DFT results

At the r2SCAN+rVV10 level, Zr$_3$Tl [No. 221] shows a bulk modulus K of 104 GPa.